crystal	symmetry	case	theory	result
GeSiTi2(100)	No. 12	slab thickness = 11.1 Å	PBE	mean NN distance 2.628 Å; film thickness t from the outermost nuclear positions 9.050 Å; min. internuclear distance 2.582 Å
CuAu-ordered AgInSe2	-	neutral Ag_{In}, vs. pure elements, 32 atoms/cell	PBE+D3(BJ)	defect formation energy 1.86 eV